First-principles data

intermetallic CoPt2Cu4 (1 0 0) (space group No. 71), slab thickness = 5.3 Å / WC / net moment: 0.3 μB per atom
intermetallic TiVCoAl, (110) slab, thickness: approx. 8 Å / DFT (PBEsol) / net moment: 0.6 μB per atom
barium iridium palladium oxide (BaIrPdO6) (space group No. 149) / r2SCAN meta-GGA / net moment: 0.3 μB per atom
vanadium hafnium molybdenum oxide (V2HfMoO8) (space group No. 35), (0 1 0) surface plane, slab thickness = 10.0 Å / DFT (PBEsol) / net moment: 0.3 μB per atom
silver manganese selenide (AgMnSe2) (space group No. 164), (10-10) surface plane, slab thickness = 6.5 Å / r2SCAN meta-GGA / net moment: 1.0 μB per atom
lanthanum yttrium iridium oxide (LaY5Ir2O14) (space group No. 12) / r2SCAN+rVV10 / net moment: 0.2 μB per atom
CaCoO2 (space group Cmmm) / r2SCAN meta-GGA / net moment: 0.8 μB per atom
CoNi5Cu4 (space group P4/mmm), (110) surface, 7.0 Å film / r2SCAN meta-GGA / net moment: 0.5 μB per atom
intermetallic LiCeSn2 (space group No. 63) / PBEsol+SOC / net moment: 0.2 μB per atom
intermetallic Zr2NiZn3, (10-10) slab, film thickness ~9 Å, plane indexed on the ordered lattice, Li replacing the outermost Zn atoms / r2SCAN meta-GGA / net moment: 0.4 μB per atom
intermetallic Nb2MnRu3 (space group No. 123) / MS-PBEl / net moment: 0.7 μB per atom
D019 Fe3Ga (10-10), slab thickness = 8.8 Å / GAM / net moment: 1.9 μB per atom
intermetallic SmAuBi2 (1 0 0) (space group No. 129), slab thickness = 4.6 Å / DFT (PBEsol) / net moment: 1.4 μB per atom
intermetallic Ti2Sn, (10-10) slab, ≈8 Å thick, Sn → Ga substitution at the outermost Sn sites / r2SCAN meta-GGA / net moment: 0.4 μB per atom
Cs2CuAgCrTe4 (space group Cm) / HSE12s / net moment: 0.3 μB per atom
hafnium chromium zinc nitride (Hf7CrZn4N4) (space group No. 8) / DFT (PBEsol) / net moment: 0.1 μB per atom